First-principles data

rev-vdW-DF2//r2SCAN+rVV10 run on initially clean Au(100) after adsorption of 11.9 I atoms per nm², reaction HI(g) → I(surface) + 1/2 H2(g), 1.34 nm² cell (remark: r2SCAN+rVV10 missed its lab check; a lower structure may exist; a rebuilt layer, which a real surface needn't reach) finished: average ΔE of reaction over the coverage range from zero to the present coverage = -0.74 eV
r2SCAN-D4/SMD//B3LYP-D4 with no outer waters run on the aqueous equilibrium [TiO(C6H4O2)(OH)2]²⁻ + C6H6O2 ⇌ [Ti(C6H4O2)2(OH)2]²⁻ + H2O, ligand, in any protonation state: catecholate (remark: not checked against measurements, and ωB97M-V/SMD's mean absolute error on binding constants is 9.3 log units) finished: log K_eq at 25 °C = 11.7
r2SCAN+rVV10 run on antipolar orthorhombic (Pbca) ZrO2 co-doped with 6.25 cat.% Ba and 6.25 cat.% W, stress-free, one quasi-random Zr28Ba2W2O64 cell finished: effective coordination number of Ba = 7.1, mean bond length of barium atoms = 2.512 Å, effective coordination number of Zr = 6.6, mean bond length of zirconium atoms = 2.149 Å, effective coordination number of W = 6.5, mean bond length of tungsten atoms = 1.981 Å
r2SCAN + one-dimensional multiphonon theory with HSE06 coupling run on B4 ZnO, P_O, net spin 0 μB at charge +5 and 1 μB at charge +4, in a metastable form at charge +5 (remark: it has rearranged away from the named sites; the same atoms are lower as another defect; one charge is never the lowest (negative U); an unsure charge correction; from an extrapolated curve; near or past the s-wave limit, so it only shows fast capture; such values missed their lab check badly, and real capture can be far faster) finished: direct multiphonon-emission cross section for conduction-band electron capture at 300 K, q = +5 = 3.3e-11 cm²
harmonic transition-state theory on optB88-vdW//rev-vdW-DF2 run on reaction HBr* → Br* + H* on Si-terminated tetragonal WSi2(112) precovered with 6.4 Br per nm², 1.24 nm² cell (remark: the same calculation in rev-vdW-DF2 missed its lab check on clean surfaces' barriers; the surface itself rearranges; the layer has a lower arrangement that the search missed) finished: log10 of the forward rate constant in s⁻¹ at 200 °C = 8.1, log10 of the forward rate constant in s⁻¹ at 300 °C = 8.8, log10 of the forward rate constant in s⁻¹ at 400 °C = 9.3
PBEsol on r2SCAN+rVV10 geometries run on a shorted capacitor of polar (Pca21) Hf0.5Zr0.5O2 (001) between RuAl(110) electrodes, 8 cation planes thick, ordered alloy, CsCl-type RuAl strained to fit the film, abrupt single-domain model, polarization counted from cubic fluorite, with 1 O added for each outermost cation at its top interface, polarized away from the top interface (remark: not checked against measurements; an electrode reconstructed) finished: out-of-plane electric field in the film (negative when opposite to the polarization) = 0.4 MV/cm
ωB97M-V/SMD//B3LYP-D4 run on first activated complex formed when an aqueous OH⁻ ion breaks the silicon–oxygen bond of the SiO2 model compound Si(OH)2F-OSiH3, 4 further explicit waters, etchant at 1 mol/L, associative path; at this point: Si-O forms and 2 H transfers finished: Wiberg index of the scissile Si–O bond to the leaving group = 0.68, IAO atomic charge at the Si centre = 1.92 e, intrinsic atomic orbital (IAO) charge of the departing oxygen = -1.03 e, WBI of the forming Si–O bond = 0.28
transition-state theory with Eckart tunneling on PBE0-D3(BJ)//ωB97X-D3(BJ) run on the gas-phase protolysis Si(CH3)3(N(CH3)2) + HBr → SiBr(CH3)3 + HN(CH3)2 (remark: the same calculation in ωB97M-V missed its lab check on rates; overstated, as the saddle lies below the reactants) finished: base-10 logarithm of the limiting high-pressure rate constant k_∞ in cm³ molecule⁻¹ s⁻¹ at 100 °C = -15.0, base-10 logarithm of the limiting high-pressure rate constant k_∞ in cm³ molecule⁻¹ s⁻¹ at 200 °C = -14.9, base-10 logarithm of the limiting high-pressure rate constant k_∞ in cm³ molecule⁻¹ s⁻¹ at 300 °C = -14.8, base-10 logarithm of the limiting high-pressure rate constant k_∞ in cm³ molecule⁻¹ s⁻¹ at 400 °C = -14.7